Calculated properties

| crystal | symmetry | method | result |
|---|---|---|---|
| VHfZrNbO8 | I-4 | rev-vdW-DF2 | maximum local spin moment 1.750 μ_B |
| Hf7TaC5 | Cm | DFT-PBEsol | mean density of states in a window of roughly ±0.4 eV centred on E_F 0.365 states/eV per atom; E_mix (ref. Hf8C5 and Ta8C5, both R-3m) -10.71 meV/atom |